{"formula": "gallium aluminum phosphide (GaAlP₂)", "sg": "P4̄m2", "case": "at 1.5 GPa", "xc": "r2SCAN", "remark": "without LO-TO splitting", "highest phonon wavenumber at q = 0 (without LO–TO splitting) [1/cm]": 449}
{"formula": "HgLi₂S₃SeSi", "sg": "Cm", "xc": "HSE06", "remark": "without LO-TO splitting", "highest phonon wavenumber at q = 0 (without LO–TO splitting) [1/cm]": 530}
{"formula": "TlZnInCl6", "sg": "P312", "xc": "HSE06", "remark": "without LO-TO splitting", "highest phonon wavenumber at q = 0 (without LO–TO splitting) [1/cm]": 276}
{"formula": "La₂CuAl₃ intermetallic", "sg": "Cm", "xc": "HSE06", "remark": "without LO-TO splitting", "highest phonon wavenumber at q = 0 (without LO–TO splitting) [1/cm]": 314}
{"formula": "CSi₅Y₈", "sg": "I4̄", "xc": "PET-OMat-S (machine-learned potential)", "remark": "without LO-TO splitting", "highest phonon wavenumber at q = 0 (without LO–TO splitting) [1/cm]": 352}
{"formula": "nickel disilicide (NiSi₂)", "sg": "Fm3̄m", "case": "+2.25% biaxial strain in the (110) plane, other dimensions held", "xc": "r2SCAN", "remark": "without LO-TO splitting", "highest phonon wavenumber at q = 0 (without LO–TO splitting) [1/cm]": 318}
{"formula": "tin zinc selenide (SnZn₄Se₅)", "sg": "I4̄", "xc": "HSE06", "remark": "without LO-TO splitting", "highest phonon wavenumber at q = 0 (without LO–TO splitting) [1/cm]": 206}
{"formula": "chromium monoboride (CrB)", "sg": "Cmcm", "xc": "AM05", "remark": "without LO-TO splitting", "highest phonon wavenumber at q = 0 (without LO–TO splitting) [1/cm]": 855}
{"formula": "HfZrO4", "sg": "I-4m2", "case": "at 7.5 GPa", "xc": "r2SCAN", "remark": "without LO-TO splitting", "highest phonon wavenumber at q = 0 (without LO–TO splitting) [1/cm]": 683}
{"formula": "La2Ir2GeSi", "sg": "P4mm", "xc": "PBEsol", "remark": "without LO-TO splitting", "highest phonon wavenumber at q = 0 (without LO–TO splitting) [1/cm]": 343}
{"formula": "orthorhombic ruthenium diboride", "xc": "PET-OMat-S (machine-learned potential)", "remark": "without LO-TO splitting", "highest phonon wavenumber at q = 0 (without LO–TO splitting) [1/cm]": 802}
{"formula": "nickel tin nitride (Ni₃SnN)", "sg": "Pm3̄m", "case": "+3% biaxial strain in the (111) plane", "xc": "HSE06", "remark": "without LO-TO splitting", "highest phonon wavenumber at q = 0 (without LO–TO splitting) [1/cm]": 516}